Simulation summary

crystal, functional, Mg-C distance (reacting bond in the first reactant) [Å], Mg-C Mayer bond order (reacting bond in the first reactant), Hirshfeld charge on the Mg in the first reactant [e], Al-Cl distance (reacting bond in the second reactant) [Å], Al-Cl Mayer bond order (reacting bond in the second reactant), Hirshfeld charge on the Al in the second reactant [e]
gas-phase ligand exchange MgCp2 + AlCl3 → MgCpCl + AlCpCl2, ωB97X-D3(BJ), 2.32, 1.33, 0.49, 2.07, 1.27, 0.54